First-principles data

r2SCAN+rVV10 gives the lead tin bromide PbSn2Br6 (#166) a number of 4p electrons per bromine atom in filled states of 5.3 and a bromine 4p band centre (filled states only, valence band top at zero) of -2.29 eV.